Simulation summary

[DFT-PBEsol] Fe₃GaSb₂ (P6/mmm, hexagonal): formation energy per atom = 0.00 eV atom⁻¹
[DFT-PBEsol] Ba₂NiAuAs₂ (P-6m2, hexagonal) (remark: doubtful): Drude plasma frequency for light polarized along c = 0.314 eV
[DFT-PBEsol] BeZn₂CdS₄ (P-42m, tetragonal): minimum optical phonon frequency ω_min at the Γ point (imaginary modes negative) = 72.90 cm^-1, mean clamped-ion dielectric constant = 6.002, directionally averaged long-wavelength refractive index = 2.450, birefringence (ne − no) = -0.021
[HSEsol+SOC] Ni2AuCd (P4/mmm), +1% uniaxial strain along [100]: calculated bandgap energy = 0.00 eV
[optB86b-vdW+U] ScZr2N3 (P-3m1): mean density of states in a window of roughly ±0.2 eV centred on EF = 0.270 states/eV per atom
[HLE17] Rb₂NaAgTiTe₄ (C222, orthorhombic): me* = 1.92 mₑ
[MACE-MPA-0 (machine-learned potential)] NbPt3 (P63/mmc): shear modulus (VRH average) = 99.64 GPa, polycrystalline Young's modulus (Hill) = 265.6 GPa, single-crystal elastic constant C11 = 427.5 GPa, single-crystal elastic constant C12 = 207.6 GPa, single-crystal elastic constant C13 = 174.5 GPa, single-crystal elastic constant C33 = 415.4 GPa
[SevenNet-0 (machine-learned potential)] KAgZn₃O₄ (Cm, monoclinic): formation energy per atom = -1.17 eV atom⁻¹
[LAK] HfV₂AlIn₃ (Fmm2, orthorhombic) (remark: doubtful: it includes the strain energy of another functional's geometry): energy of mixing ΔE_mix (reference states: HfV₂In₄ and HfV₂Al₄, both in space group I4/mmm) = 29.76 meV per atom
[PET-OMat-S (machine-learned potential)] Ta2Pd (Fmmm): formation energy per atom = -0.24 eV atom⁻¹
[DFT (r2SCAN)] GdRu₂ (Fd-3m, cubic), at the lattice parameters of GdFe₂: magnetization M = 0.08 Bohr magnetons per atom [lab value: unstrained GdRu2 (C14, P63/mmc): saturation moment per atom 2.12 μB]
[hybrid DFT (HSE06)] CoCu₅ (Cmmm, orthorhombic), at the lattice parameters of PdCu₅: magnetization M = 0.32 Bohr magnetons per atom
[MACE-MPA-0 (machine-learned potential)] ordered Mg₀.₇₅Zn₀.₂₅Se (P-43m, cubic): volume per atom = 26.3 Å³ per atom
[r2SCAN+SOC] W₃V₂C₅ (P-6m2, hexagonal): formation energy per atom = -0.20 eV atom⁻¹
[BLYP] Lu₂NbBiO₈ (C2, monoclinic): calculated bandgap energy = 1.60 eV
[DFT-PBEsol] ScCo₃B₂ (P6/mmm, hexagonal), uniaxial strain ∥ [11-20]: +2% (remark: without LO-TO splitting): highest optical phonon frequency at Γ = 683 cm^-1
[PET-MAD-S 1.6 (machine-learned potential)] AgSnSb2 (Cmmm): shear modulus (VRH average) = 17.12 GPa, polycrystalline Young's modulus (Hill) = 47.05 GPa, Poisson's ratio (Voigt–Reuss–Hill average) = 0.374, longitudinal sound speed in the polycrystalline material = 3.379 km/s, polycrystalline transverse sound velocity = 1.516 km/s, Debye temperature from elastic wave velocities = 171.4 K
[optB88-vdW] TiRe2Mo (Fm-3m): formation energy per atom = -0.31 eV atom⁻¹
[DFT (r2SCAN)] BaPd₂P₄ (I4/mmm, tetragonal), at the lattice parameters of BaNi₂P₄: mean density of states in a window of roughly ±0.2 eV centred on EF = 0.254 states/eV per atom
[DFT (r2SCAN)] SrMgSe₂ (R-3m, rhombohedral), +1.5% biaxial strain parallel to (0001): cell length a = 4.214 angstrom, unit cell dimension c = 20.18 angstrom, density ρ = 4.334 g cm⁻³, average nearest-neighbour interatomic distance = 2.900 angstrom, min. Se–1NN distance = 2.837 angstrom, longest Se–neighbour distance in the first coordination sphere = 3.088 angstrom
[DFT (r2SCAN)] famatinite (Cu₃SbS₄), +1.6% biaxial strain parallel to (100): minimum optical phonon frequency ω_min at the Γ point (imaginary modes negative) = 73.75 cm^-1
[MACE-MPA-0 (machine-learned potential)] Ba2GeO4 (I4/mmm), -1% uniaxial strain along [001] (remark: without LO-TO splitting): highest optical phonon frequency at Γ = 523 cm^-1
[DFT (r2SCAN)] ZnPt₂In (Pmm2, orthorhombic), +0.5% biaxial strain parallel to (010): volume per atom = 16.1 Å³ per atom
[PET-OMat-S (machine-learned potential)] HfAuCu (P4/nmm): formation energy per atom = -0.35 eV atom⁻¹